## Ta₂Nb₂CN₃ (C2/m)
MACE-MPA-0 (machine-learned potential) results
G_Hill: 162.3 GPa
Hill Young's modulus E_H: 417.1 GPa
Poisson's ratio (Voigt–Reuss–Hill average): 0.285
longitudinal wave velocity of the polycrystalline aggregate: 6.866 km s⁻¹
transverse sound velocity v_t of the polycrystalline aggregate: 3.766 km s⁻¹
Debye temperature from elastic constants: 563.6 K

## InGa3Se4 (P3m1), neutral In vacancy, 32-atom cell
PBEsol+D3 results
remark: doubtful: the moment doesn't fit the electron count, so bands are partly filled on this k-mesh
M_tot per cell: 0.769 Bohr magnetons
highest spin magnetic moment among all atomic sites: 0.116 Bohr magnetons

## NiFe(11-20) surface (R-3m), 7.6 Å thick film
r2SCAN results
N(E) within ~0.2 eV of E_F: 0.869 states/eV per atom
spin polarization near the Fermi level: -68.02 %
highest spin magnetic moment among all atomic sites: 3.173 Bohr magnetons

## Ga₆Se₅S, As_Se defect (site 5 of 5) in a sheet, 1/15 substitution
PBE results
M_tot per cell: 0.997 Bohr magnetons
highest spin magnetic moment among all atomic sites: 0.173 Bohr magnetons

## HfZrSe₂Te₂ (P3m1)
r²SCAN+D3(BJ)-ATM results
N(E) within ~0.4 eV of E_F: 0.128 states/eV per atom

## Sc₂InN₃(001) surface (Immm), 19.2 Å thick film
WC results
calculated smallest direct gap: 0.459 eV

## Ga₄P₂AsSb (Cm)
PBEsol results
mean atomic volume: 23 Å^3/atom

## WS₂, nanosheet
LDA results
ionisation energy: 6.0 eV

## C54 TiSi₂(001) surface, 8.6 Å thick film
PBE results
surface energy γ: 1.9 J m⁻²

## Ge₃Si₃N₈ (C2), In_Si defect (site 2 of 2), 1/6 substitution
PBEsol results
M_tot per cell: 0.999 Bohr magnetons
highest spin magnetic moment among all atomic sites: 0.125 Bohr magnetons

## MoNiSi(110) surface (F-43m), 5.9 Å thick film
PBE results
average nearest-neighbor distance: 2.376 angstrom
film thickness (nucleus to nucleus): 4.053 angstrom
shortest interatomic distance: 2.325 angstrom

## Mg₃CdZn₂O₆ (Cm)
PBEsol results
mean atomic volume: 13 Å^3/atom